Computed values

Task: estimate the r2SCAN+rVV10 result for Cu2InAlTe4 (space group I-4, #82).
Answer: volume 28 Å^3/atom